Simulation summary

We ran GGA-PBEsol on wulfenite (MoO₄Pb) (remark: doubtful: two programs disagree under PBEsol) and found that its c-axis κ_lat at 300 K is 1.218 W/mK. When it is measured, the thermal conductivity is 1.5 W/(m K) (along c).
When MgZn6S7 in R3m is calculated with GGA-PBEsol (remark: doubtful), the c-axis κ_lat at 300 K is 16.28 W/mK.
When AlAsIn₄P₄ in #160 is calculated with r²SCAN (remark: doubtful), the c-axis κ_lat at 300 K is 16.17 W/mK.
When LuO₂SSc in #99 is calculated with GGA-PBEsol (remark: doubtful: two programs disagree under PBEsol), the c-axis κ_lat at 300 K is 6.889 W/mK.
When GeTiO3 in R-3 is calculated with r²SCAN (remark: doubtful), the c-axis κ_lat at 300 K is 1.805 W/mK.
We ran GGA-PBEsol on As₃Ga₇P₂Sb₂ in #160 (remark: doubtful) and found that its c-axis κ_lat at 300 K is 10.10 W/mK.
When Cd4HgS5 in R3m is calculated with GGA-PBEsol (remark: doubtful: two programs disagree under PBEsol), the c-axis κ_lat at 300 K is 2.082 W/mK.
When Ag₂AlGaO₄ in #187 is calculated with r²SCAN (remark: doubtful), the c-axis κ_lat at 300 K is 21.39 W/mK.